Within DFT (r2SCAN), AgGaSnSiP4 [P-42c] is found to have a net spin moment of 0.0 μ_B/atom.
Sc2TaC3 [Immm] was studied in DFT (r2SCAN), where its net spin moment equals 0.0 μ_B/atom.
Hg2Se5 [C2] was studied in r2SCAN+rVV10, where its net spin moment equals 0.0 μ_B/atom.
Tl4HgZn5Te8 [C2] was studied in DFT (r2SCAN), where its net spin moment equals 0.0 μ_B/atom.
Cd3In2Se6 [P-3m1] was studied in r2SCAN+rVV10, where its net spin moment equals 0.0 μ_B/atom.
BeAl2Se4 [P-42m] was studied in r2SCAN+rVV10, where its net spin moment equals 0.0 μ_B/atom.
Mn5Fe4As2Se5 [C2/m] was studied in DFT (r2SCAN) (remark: the magnetic order is undecided), where its net spin moment equals 0.0 μ_B/atom.
Zn4PtO5 [P42/mmc] was studied in DFT (r2SCAN), where its net spin moment equals 0.0 μ_B/atom.
Within DFT (r2SCAN), NaCu3Re6Te3S8 [R-3c] is found to have a net spin moment of 0.0 μ_B/atom.
Within DFT (r2SCAN), CaSc2Hf3Co4Bi4Te2 [P3m1] is found to have a net spin moment of 0.0 μ_B/atom.
Within DFT (r2SCAN), Ta4CoGe [Cmme] is found to have a net spin moment of 0.0 μ_B/atom.
SrLa5BiS7 [P1] was studied in DFT (r2SCAN), where its net spin moment equals 0.0 μ_B/atom.
Ba4Ga2Bi3P3 [Ama2] was studied in r2SCAN+rVV10, where its net spin moment equals 0.0 μ_B/atom.
Dy5S4F7 [I4/mmm] was studied in r2SCAN+rVV10 (remark: 4f moments left out), where its net spin moment equals 0.0 μ_B/atom.
Within HSE06+D3, ZnAlNOF6 [Ima2] is found to have a net spin moment of 0.0 μ_B/atom.
AlCrP2O2N4 [Cm] was studied in DFT (r2SCAN), where its net spin moment equals 0.0 μ_B/atom.